Simulation summary

r2SCAN predicts that TaMo5 (P2/m) (+2% uniaxial strain along [100]) has a density of electronic states g(E) within roughly 0.2 eV on either side of the Fermi level of 0.480 states/eV per atom, a strain energy E_s of 5.387 meV/atom and a uniaxial tensile stress (negative in compression) of 5.405 GPa.
LDA predicts that rhombohedral Zr-Pd-Al compound Zr2PdAl3 (R-3m) has a density of electronic states g(E) within roughly 0.2 eV on either side of the Fermi level of 1.008 states/eV per atom.
LDA gives beta-Sn (+2% biaxial strain in the (110) plane) a density of electronic states g(E) within roughly 0.2 eV on either side of the Fermi level of 0.511 states/eV per atom, an avg. Fermi velocity v_F of 11.93 10⁵ m/s, an orientationally averaged unscreened plasma frequency of 8.971 eV, a direction-averaged ρλ of 8.575 10⁻¹⁶ Ω m², a strain energy E_s of 7.047 meV/atom and a half-trace of the in-plane stress tensor (compression negative) of 2.060 GPa.
r2SCAN predicts that Pd4Se (P-421c) (+3.6% uniaxial strain along [001], other dimensions held) has a density of electronic states g(E) within roughly 0.2 eV on either side of the Fermi level of 0.483 states/eV per atom, a strain energy E_s of 10.49 meV/atom and a uniaxial tensile stress (negative in compression) of 5.552 GPa.
r2SCAN gives monoclinic magnesium tin mercury sulfide (MgSn2HgS4) (P2/m) a density of electronic states g(E) within roughly 0.2 eV on either side of the Fermi level of 0.186 states/eV per atom, an arithmetic mean of the Voigt and Reuss shear moduli of 16.40 GPa, a modulus of elasticity (Hill average) of 45.45 GPa, a Poisson's ratio ν_H in the Hill approximation of 0.386, a polycrystalline longitudinal sound velocity of 3.976 km s⁻¹ and a transverse sound velocity v_t of the polycrystalline aggregate of 1.715 km s⁻¹.
r²SCAN-L gives tetragonal Hf3C2N (I4/mmm) a density of electronic states g(E) within roughly 0.2 eV on either side of the Fermi level of 0.188 states/eV per atom.
WC predicts that orthorhombic Y-Au compound YAu (Cmcm) has a density of electronic states g(E) within roughly 0.2 eV on either side of the Fermi level of 0.734 states/eV per atom and an avg. Fermi velocity v_F of 3.700 10⁵ m/s.
LDA predicts that monoclinic Sr2ZnCd3Pb2Si2 (C2) has a density of electronic states g(E) within roughly 0.2 eV on either side of the Fermi level of 0.420 states/eV per atom.
vdW-DF3-opt1 predicts that hexagonal scandium niobium boride (ScNb2B6) (P6/mmm) has a density of electronic states g(E) within roughly 0.2 eV on either side of the Fermi level of 0.218 states/eV per atom.
PBEsol predicts that BaAu2 (P6/mmm) has a density of electronic states g(E) within roughly 0.2 eV on either side of the Fermi level of 0.353 states/eV per atom.
PBEsol predicts that HfZrSn (I4mm) has a density of electronic states g(E) within roughly 0.2 eV on either side of the Fermi level of 0.573 states/eV per atom, an avg. Fermi velocity v_F of 2.995 10⁵ m/s, an arithmetic mean of the Voigt and Reuss shear moduli of 50.05 GPa, a modulus of elasticity (Hill average) of 131.5 GPa, an elastic stiffness c11 of 151.4 GPa and an elastic stiffness c12 of 124.2 GPa.
WC predicts that tetragonal barium calcium magnesium oxide (BaCa2MgO) (P4/mmm) (on the lattice of BaSr2MgO) has a density of electronic states g(E) within roughly 0.2 eV on either side of the Fermi level of 0.604 states/eV per atom.
GFN1-xTB (tight binding) predicts that monoclinic WSSe (C2/m) has a density of electronic states g(E) within roughly 0.2 eV on either side of the Fermi level of 0.221 states/eV per atom.
r²SCAN+SOC gives BaMg (Cmcm) (remark: doubtful: it relaxed to a cell whose proportions differ from the given one's by over 8%) a density of electronic states g(E) within roughly 0.2 eV on either side of the Fermi level of 1.054 states/eV per atom and an avg. Fermi velocity v_F of 2.751 10⁵ m/s.
optB88-vdW predicts that orthorhombic Au2GeSSe2 (Imm2) has a density of electronic states g(E) within roughly 0.2 eV on either side of the Fermi level of 0.404 states/eV per atom.
r2SCAN gives hexagonal magnesium silicide (Mg2Si) (P-62m) a density of electronic states g(E) within roughly 0.2 eV on either side of the Fermi level of 0.197 states/eV per atom.
PBEsol+U predicts that orthorhombic Eu-Ag-Al compound Eu2Ag2Al (Immm) has a density of electronic states g(E) within roughly 0.2 eV on either side of the Fermi level of 0.568 states/eV per atom, a spin polarisation of the electronic states near the Fermi level of -3.77 % and a largest on-site spin moment of 6.762 μ_B.
LDA (VWN) predicts that tetragonal Mg-Ti-Rh compound MgTi2Rh (P4mm) (at 6 GPa) has a density of electronic states g(E) within roughly 0.2 eV on either side of the Fermi level of 0.467 states/eV per atom and an avg. Fermi velocity v_F of 3.566 10⁵ m/s.
r2SCAN gives cubic Ru-Rh compound RuRh7 (Fm-3m) (on the lattice of RuPt7) (remark: doubtful) a density of electronic states g(E) within roughly 0.2 eV on either side of the Fermi level of 1.474 states/eV per atom.
SOGGA predicts that tetragonal Hf-Pt-Pd compound HfPtPd2 (I4/mmm) has a density of electronic states g(E) within roughly 0.2 eV on either side of the Fermi level of 0.420 states/eV per atom and an avg. Fermi velocity v_F of 4.207 10⁵ m/s.
OFR2 gives trigonal Hf2Zr2CN3 (P-3m1) a density of electronic states g(E) within roughly 0.2 eV on either side of the Fermi level of 0.262 states/eV per atom.
r²SCAN+SOC predicts that Hf3In3Al2 (P-62m) has a density of electronic states g(E) within roughly 0.2 eV on either side of the Fermi level of 0.419 states/eV per atom.
HISS gives MgYAu2 (Fm-3m) a density of electronic states g(E) within roughly 0.2 eV on either side of the Fermi level of 0.482 states/eV per atom and an avg. Fermi velocity v_F of 8.746 10⁵ m/s.
optB88-vdW gives tetragonal La-Zn-Ga compound La3Zn2Ga (P4/mmm) a density of electronic states g(E) within roughly 0.2 eV on either side of the Fermi level of 1.114 states/eV per atom.